Computed values

cubic Al₂Ni₆Tm₃ (Im3̄m)
functional: PBE
ΔHf: -0.6 eV/atom

RhCo (R-3m), -1% biaxial strain in the (11-20) plane
functional: PBEsol
c-axis lattice parameter: 24.65 Å
density ρ: 11.21 g/cc
mean distance to the closest neighbouring atom: 2.466 Å
minimum distance from Co to its nearest neighbors: 2.390 Å
maximum first-shell Co–neighbour separation r_max: 2.618 Å
out-of-plane strain ε⊥ for the (112̄0) orientation: 0.668 %

rhombohedral Zn₂Cd₂MgS₅ (R3m), P = 2 GPa
functional: PBE
electron band mass: 0.18 m_0

tetragonal NiCoFe₂ (P4/mmm), under uniaxial strain of -0.5% in the [001] direction
functional: EAM (force field)
remark: doubtful: it relaxed to a cell whose proportions differ from the given one's by over 8%
strain energy: 0.039 meV per atom
σ (uniaxial, tension positive): -0.225 GPa

rhombohedral Sc₃InO₆ (R3̄)
functional: PBE
density ρ: 4.691 g/cc
mean distance to the closest neighbouring atom: 2.082 Å
cell length a: 5.408 Å
c-axis lattice parameter: 28.98 Å
avg. NN distance at the Sc site (6 neighbors): 2.146 Å

monoclinic VNbTa₂O₁₀ (Pm)
functional: r2SCAN
calculated lowest direct band-gap energy E_dir: 1.880 eV

cubic Ni₂MnSi (Fm3̄m)
functional: PBE
bulk modulus K: 181 GPa

orthorhombic GeTeO₄ (Cmmm), lattice fixed to that of SnTeO₄
functional: TPSS
calculated lowest direct band-gap energy E_dir: 1.154 eV